Computed values

Task: estimate the r2SCAN result for orthorhombic CaYMn₂O₆ (Pmc2₁).
Answer: density 5.18 g/cm³, energy above competing phases -2 meV/atom, cohesive energy 5.82 eV/atom and states at Fermi level 0.15 per eV per atom

Q: What does r2SCAN+rVV10 give for monoclinic AuTaSe (Cc)?
A: The density is 12.69 g/cm³, the energy above competing phases is 62 meV/atom, the cohesive energy is 5.41 eV/atom and the states at Fermi level is 0.49 per eV per atom.

Q: What does r2SCAN give for orthorhombic Zn₃PtO₅ (Pmn2₁)?
A: The density is 7.68 g/cm³, the energy above competing phases is 9 meV/atom and the cohesive energy is 4.01 eV/atom.

Q: What does r2SCAN+U give for monoclinic DyNiPtO₄ (C2)?
A: The density is 10.13 g/cm³ and the energy above competing phases is 119 meV/atom.